Calculated properties

compound	symmetry	system	functional	mean distance to the nearest neighbour [Å]	shortest distance from N to its first shell of neighbours [Å]	longest distance from N to its first shell of neighbours [Å]
TaHf4C2N3	R-3m, #166	under biaxial strain of +2.4% in the (0001) plane, other dimensions fixed	PBEsol	2.275	2.273	2.337